First-principles data

Formula  System  Method  Remark  Result
amorphous HfO2 with 6.7 OH per nm², then modified (added HCl: 5.0 per nm²)  recoil ejection of HfCl3 from the surface, kick along the outward normal to the group HfCl3 as a whole with ligands that it shared with its neighbours, which has 4 Hf-O and 1 Cl-Hf bonds to the surface and whose Hf lies 1.85 Å below the highest atom, 1.19 nm² cell at 0 K, one trajectory after a recoil of 8.154 eV  r2SCAN molecular dynamics  may be off, as the trajectory didn't conserve energy well; a learned potential made the glass  potential energy gain after 23.8 fs 1.58 eV; potential energy gain after 50.8 fs 3.38 eV; potential energy gain after 88.3 fs 4.90 eV; potential energy gain after 134.8 fs 5.57 eV; potential energy gain after 200.8 fs 5.68 eV; potential energy gain after 274.44 fs 5.31 eV
Si(110) surface capped with one H per outermost atom and then modified by adding HCl at an areal density of 4.8 nm⁻²  recoil ejection of Cl from the surface, outward normal impulse on an outermost chlorine atom bound to 1 surface silicon atom, recoil energy 4.766 eV, one trajectory in a 1.25 nm² simulation cell at 0 K  r2SCAN molecular dynamics  -  potential energy gain after 10.27 fs 0.63 eV; potential energy gain after 22.5 fs 1.57 eV; potential energy gain after 37.9 fs 2.28 eV; potential energy gain after 62.1 fs 2.69 eV; potential energy gain after 106.1 fs 3.43 eV; potential energy gain after 178.22 fs 3.30 eV